Calculated properties

gaseous Ir(allyl)2, name: bis(allyl)iridium by G0W0@ωB97X-D3(BJ)//ωB97X-D3(BJ) (remark: not checked against measurements) → ionization energy of occupied level 1, counted from the highest, degenerate levels grouped 7.5 eV, ionization energy of occupied level 2, counted from the highest, degenerate levels grouped 7.6 eV, ionization energy of occupied level 3, counted from the highest, degenerate levels grouped 8.0 eV, ionization energy of occupied level 4, counted from the highest, degenerate levels grouped 8.3 eV, ionization energy of occupied level 5, counted from the highest, degenerate levels grouped 8.6 eV, ionization energy of occupied level 6, counted from the highest, degenerate levels grouped 8.7 eV
hexagonal La2O3 in P-3m1, no. 164, Ge-for-La substitution (Ge_La), spin state with total moment 1 μB for defect charge 0 and 0 μB for defect charge -1, metastable form of the defect at charge 0 by DD-r²SCAN (remark: one charge is never the lowest (negative U); such values missed their lab check) → lattice relaxation energy in charge state 0, starting from the relaxed structure of charge state -1 1.30 eV, Huang–Rhys factor on the q = 0 potential energy surface, starting from the q = -1 structure 35, effective mode energy in charge state 0, one-dimensional 0/-1 configuration coordinate 33 meV, lattice relaxation energy in charge state -1, starting from the relaxed structure of charge state 0 1.37 eV, Huang–Rhys factor on the q = -1 potential energy surface, starting from the q = 0 structure 38, effective mode energy in charge state -1, one-dimensional 0/-1 configuration coordinate 32 meV
wurtzite GaN in P6_3mc, no. 186, F–Sn complex (F_i–Sn_Ga), charge +1, spin 1/2, about C1 symmetry, nucleus: N with 3 Ga at 1.89 to 1.95 Å and 1 F at 2.16 Å, with the most spin by HSE06 → ¹⁴N A-tensor eigenvalue of smallest magnitude -6.83 MHz, ¹⁴N HFC principal value Aii (second largest in magnitude) -7.00 MHz, largest-magnitude principal value of the ¹⁴N hyperfine tensor 110 MHz, core polarisation term of the ¹⁴N isotropic HFCC -40.0 MHz
CMo2 in Pbcn, no. 60, vacancy-mediated Pt diffusion, substituting for Mo, with an Mo vacancy partner, cell setting a < c < b by r2SCAN (remark: this method missed its lab check) → Ea for diffusion at constant cv 2.27 eV
Ge dangling bond (backed by two Si and one Ge) with N in place of the Ge near the interface of SiO2 on relaxed Si0.25Ge0.75(001), Si0.25Ge0.75 side of interface 1, d = 0.9 Å by HISS (remark: one site in one model; not checked against measurements) → passivation reaction energy (negative if exothermic) exchanging atoms with N2 molecules and Ge (Fermi level at mid-gap of Si0.25Ge0.75) -0.34 eV
α-cristobalite SiO2(101) with 4.9 single silanols per nm², etch step (*NH)(*O)2SiF + HF(g) + HF(g) → (*NH)(*O)SiF2 + *OH + HF(g) (HF breaking the Si-O back bond, with a second HF as the proton's relay; NH in place of one of the site's O neighbours), 1.63 nm² cell by transition-state theory on HSE06-D3(BJ)//r²SCAN+rVV10 with a CCSD(T) cluster correction (remark: r2SCAN+rVV10 missed its lab check on barriers; a higher saddle may lie on the way) → log10 k (k in s⁻¹, reaction from the adsorbed state, 25 °C) -18.5, log10 k (k in s⁻¹, reaction from the adsorbed state, 250 °C) -5.5, log10 k (k in s⁻¹, reaction from the adsorbed state, 600 °C) 1.3
amorphous phase of In-Ga-Zn-O with 1:4:1 cation stoichiometry, O atom (bonded to 1 In, 2 Ga and 1 Zn at 1.88 to 2.29 Å), sample 5, generated by quenching, no defect introduced by LAK on r²SCAN geometries (remark: such values missed their lab check; a learned potential made the glass) → ¹⁷O quadrupolar coupling constant C_Q -3.96 MHz
amorphous In-Ga-Zn oxide (In:Ga:Zn = 5:1:6), H atom (of a hydroxyl; nearest O at 0.971 and 2.13 Å; its O has Zn at 2.06 Å (which has 4 O), Zn at 2.31 Å (5 O), In at 2.42 Å (6 O)) at an O vacancy holding two H (charge +2; as one H on metal and a hydroxyl; the missing O was bonded to 4 Zn; nearest metals Zn at 1.9 Å, Zn at 1.9 Å, Zn at 2.0 Å, Zn at 2.0 Å and Ga at 3.6 Å) by LAK on r²SCAN geometries (remark: such values missed their lab check, which had only other elements; a learned potential made the glass) → ²H QCC (C_Q) 0.283 MHz, EFG asymmetry parameter η 0.03
amorphous In-Ga-Zn oxide (In:Ga:Zn = 3:2:1), Ga atom (neighbours O at 1.80, 1.88 and 2.01 Å; H at 1.57 Å; nearest metal In at 3.18 Å; 1.57 Å from the defect) at an O vacancy holding one H (charge -1; as H on metal; the missing O was bonded to 1 In, 1 Ga and 2 Zn; nearest metals Ga at 1.8 Å, Zn at 2.1 Å, In at 2.4 Å, Zn at 2.7 Å and Ga at 3.2 Å) by LAK on r²SCAN geometries (remark: such values missed their lab check; a learned potential made the glass; it may ionize in a larger cell; metals trap two of the electrons, and in HSE06 such forms are almost never as stable as charge +1; the sign means little, as η is near 1) → C_Q(⁷¹Ga) -26.5 MHz, EFG asymmetry parameter η 0.94
CH3 adsorbed on a (321) molybdenum surface already carrying 1.8 acetylacetonate groups per square nanometer, 1.67 nm² cell, acac: acetylacetonate by optB88-vdW//rev-vdW-DF2 (remark: the same calculation in rev-vdW-DF2 missed its lab check on clean surfaces; the layer has a lower arrangement that the search missed; the clean surface's cell may differ in width) → change in adsorbate binding energy from the clean surface (positive = weakened, negative = strengthened) 0.01 eV
a regular As-As bond with added H near the interface of Al2O3 on As-terminated GaAs(001), 1.0 Å into the GaAs from interface 1, the upper As-terminated (001) face of GaAs against Al2O3 by r2SCAN (remark: one site in one model; not checked against measurements) → ΔEb (positive if bound) with respect to H_i 7.3 Å deep in the GaAs, EF at midgap(GaAs) 1.14 eV, Eb (positive = bound) vs. H_i at 7.3 Å depth in GaAs, EF = E_CBM of GaAs 1.52 eV
lone scandium atom on a free-standing one-layer 1T-TiS2 membrane with two S vacancies, one in each face and as near each other as possible, relaxed adsorbed position, 46 atoms per periodic cell of the sheet by r²SCAN+rVV10 → work function of the atom-bearing side 4.86 eV
silver (111) surface, bare before adsorption, with 10.4 × 10¹⁴ H atoms/cm² adsorbed, removal of one surface atom as Ag(g), simulation cell with a 0.86 nm² cross-section parallel to the surface by RPBE//r²SCAN+rVV10 (remark: not checked against measurements; an upper bound) → energy cost of removal at the easiest site found, with any ligands abstracted from the surface 2.35 eV
monoclinic O2Zr in P2_1/c, no. 14, Y–Cl complex (Y_Zr–Cl_O), charge -1, spin 1/2, on the O site with 3 Zr at a mean 2.09 Å, about C1 symmetry, nucleus: Zr with 7 O at 2.06 to 2.29 Å, 3.11 Å from the atom with the most spin by DD-PBE0 on HSE06 geometries (remark: not checked against measurements; the sign means little, as η is near 1) → e²qQ/h (⁹¹Zr) 8.88 MHz
gaseous W(tBu)F5, name: (tert-butyl)pentafluorotungsten by binary-encounter-Bethe (BEB) theory on G0W0 levels//ωB97X-D3(BJ) (remark: not checked against measurements) → total ionisation cross section σ_ion for 100 eV electrons 20.8 Å², total ionisation cross section σ_ion for 200 eV electrons 17.9 Å², total ionisation cross section σ_ion for 500 eV electrons 11.3 Å², total ionisation cross section σ_ion for 1000 eV electrons 7.03 Å²
zb-ZnS(110) with one H2S per outermost Zn, 1/3 dissociated into SH + H, C atom (in C2H6S; bonded to 2 H, C and S) of reacted EtSH (bonded to the surface, from which H2S came loose), coverage 0.82 × 10¹⁴ cm⁻² by r²SCAN+rVV10 (remark: the surface is metastable, as it has a lower form; other products may be lower) → internuclear distance of the carbon-hydrogen bond 1.09 angstrom, d_C-C 1.51 angstrom, internuclear distance of the carbon-sulfur bond 1.83 angstrom, height along the surface normal, measured from the adsorbate-free slab's topmost heavy atom 1.2 angstrom
a shorted capacitor of wurtzite AlN (0001) between Pd(001) electrodes, 8 cation planes thick, fcc Pd strained to fit the film, abrupt single-domain model by PBEsol on r²SCAN+rVV10 geometries (remark: the same calculation in HSE06 missed its lab check) → n-type SBH (polarization away from the interface) 3.10 eV, Schottky barrier for electrons ΦBn (P toward the contact) 2.65 eV, hole Schottky barrier height with polarization pointing away from the interface 1.11 eV, p-type Schottky barrier with polarisation pointing towards the interface 1.55 eV
wurtzite-structure ZnS with 25% of its cation sites occupied by Mg, no applied stress, one SQS realization with cell contents Zn36Mg12S48, uniformly poled (one domain) by r²SCAN+rVV10 → piezoelectric tensor component e33 at fixed internal coordinates -0.63 C/m², e33^int 0.97 C/m², clamped-ion elastic stiffness constant c33 170 GPa
the gas-phase dissociative ionization e⁻ + Ti(OtBu)4 → Ti(OtBu)3 + OtBu⁺ (rearranged) + 2 e⁻ by B2GP-PLYP-D3(BJ)//ωB97X-D3(BJ) (remark: not checked against measurements) → reaction threshold energy from thermochemistry at 0 K 10.27 eV
bare m-HfO2(-111) surface, one impact of a neutral 50 eV Ar atom, impact at θi = 55°, aimed 1.49 Å off O lying 0.6 Å below the top and 0.70 Å off Hf lying 0.9 Å below the top, slab held at 0 K, depths counted downward from the highest host atom, negative above it by r²SCAN molecular dynamics (remark: one trajectory, not a mean) → substrate kinetic energy Ek at 105.8 fs 12.21 eV, substrate kinetic energy Ek at 147.7 fs 12.33 eV, substrate kinetic energy Ek at 314.3 fs 10.08 eV
rutile SnO2 in P42/mnm, Os on Sn's site, net spin 3 μB at charge +1 and 2 μB at charge 0 by HSE06 + one-dimensional multiphonon theory (remark: other routes probably dominate; such values missed their lab check badly, and real capture can be far faster) → σp(T = 300 K) for direct multiphonon capture of a hole at a defect of charge 0 5.7e-24 cm², σp(T = 150 K) for direct multiphonon capture of a hole at a defect of charge 0 1.4e-24 cm², σp(T = 450 K) for direct multiphonon capture of a hole at a defect of charge 0 3.7e-23 cm², nonradiative hole capture coefficient at 300 K, direct multiphonon emission, for a centre initially in charge state 0 5.7e-17 cm³/s, Ea(σp) near 300 K, q = 0 before capture 0.10 eV
ordered Mg0.5Zn0.5O in Pmc2_1, no. 26, Be-for-Mg substitution (Be_Mg), chemically ordered alloy by r2SCAN → number of unpaired electrons (q = +1) 1, number of unpaired electrons (q = 0) 0.0
bare cubic TaN(100), distorted, surface N atom (bonded to 2 Ta, and to C of the adsorbate; 0.7 Å above the adsorbate-free surface's top heavy atom) beside intact adsorbed CO2, coverage 0.65 per nm² by r²SCAN ΔSCF on r²SCAN+rVV10 geometries (remark: its lab check passed, but had no case like this; the thin slab distorts; the surface is metastable, as it has a lower form; the slab is probably too thin, so it may be 0.4 eV off; a bond of the surface opens) → N 1s core-level binding energy relative to EF (calibrated against one experimental peak) 397.11 eV, nitrogen 1s core-electron binding energy shift (ΔCEBE) from the same level in the substrate -1.31 eV, N 1s XPS shift due to initial-state effects, measured from the substrate's own peak -1.53 eV, final-state contribution to the N 1s core-level shift relative to the substrate peak 0.22 eV
O monovacancy close to the am-Al2O3/beta-Ga2O3(-201) heterointerface, 0.8 Å into the β-Ga2O3 from interface 2, total charge +1, reaction: H in the O vacancy → the vacancy + H on a nearby anion by HSE06 (remark: one path at one site in one model; not checked against measurements) → forward energy barrier 1.88 eV, reverse reaction barrier 1.36 eV, reaction energy 0.52 eV